First-principles data

Calculations on Sr2PtSnO6 (strontium platinum tin oxide) in P21/c, #14 with r2SCAN yield a bulk modulus of 169 GPa.
With r2SCAN, we obtain for Sc3Pd2PtGa3 in P-62m a bulk modulus of 123 GPa.